Computed values

rock-salt CrN (Fm3̄m), (001)-oriented surface, 6.1 Å film by r2SCAN meta-GGA (remark: not the ground state; doubtful) => surface energy 1.62 J/m²
Co₈Fe (I4/mmm), (100)-oriented surface, 14.8 Å film by optPBE-vdW (remark: doubtful: it includes the strain energy of another functional's geometry) => surface energy 2.61 J/m²
TiV₂ (I4/mmm), (110)-oriented surface, 8.6 Å film by r2SCAN meta-GGA => surface energy 2.34 J/m²
Ag₂Pd₃Sn (C2/m), (010)-oriented surface, 4.2 Å film by r2SCAN meta-GGA => surface energy 1.21 J/m²
Al₄MgPd₅ (P4/mmm), (110)-oriented surface, 4.3 Å film by HSEsol (remark: doubtful: it includes the strain energy of another functional's geometry) => surface energy 1.49 J/m²
rutile O₂Pb, (001)-oriented surface, 5.1 Å film by DFT (PBEsol) => surface energy 1.36 J/m²
MgHfAs2 (R-3m), (10-10) surface, 5.5 Å film by PET-OMat-S (machine-learned potential) => surface energy 0.92 J/m²
Br₃CsPd (C2/m), (010)-oriented surface, 5.4 Å film by HSE12+SOC (remark: doubtful: it includes the strain energy of another functional's geometry) => surface energy 0.04 J/m²
Ca2RhIn3 (P63/mmc), (10-10) surface, 15.3 Å film by HSE06 hybrid DFT (remark: doubtful: it includes the strain energy of another functional's geometry) => surface energy 0.74 J/m²
K₂PbSe₄Sn₂ (C2/m), (010)-oriented surface, 4.2 Å film by r2SCAN meta-GGA => surface energy 0.23 J/m²
CuGeNO (Pmc2₁), (010)-oriented surface, 13.5 Å film by HSE06 hybrid DFT => surface energy 1.41 J/m²
MoSnTi (I4/mmm), (110)-oriented surface, 4.4 Å film by r²SCAN+D3(BJ) (remark: doubtful: it includes the strain energy of another functional's geometry) => surface energy 1.93 J/m²